PBEsol predicts that the (010) face of GeSiO₄ (Cmmm, No. 65) (12.3 Å film) has an IP of 7.81 eV.
r²SCAN predicts that the (100) face of BAl₂P₂As (Imm2, No. 44) (7.3 Å film) has an IP of 5.80 eV.
PBEsol gives the (11-20) surface of Si2GeSn (P3m1) (8.1 Å film, hydrogen-capped) an IP of 4.72 eV.
HSE06@PBE gives the (001) surface of rock-salt PbSe (Fm-3m) (15.5 Å film) an IP of 4.80 eV.
PBE gives the (100) face of beta-Ga₂O₃ (6.1 Å film) an IP of 7.06 eV.
PBE gives the (110) face of anatase-type SnO₂ (I4₁/amd, No. 141) (5.7 Å film) an IP of 6.97 eV. Experimentally, SnO2 (P42/mnm) has an ionisation energy of 8.6 eV.
PBE0@PBE predicts that the (112̄0) face of Mg₃SSeTe (P3m1, No. 156) (8.6 Å film) has an IP of 6.61 eV.
RPBE predicts that the point defect Si_C in a sheet of C (1 in 32) (remark: doubtful) has an IP of 4.16 eV.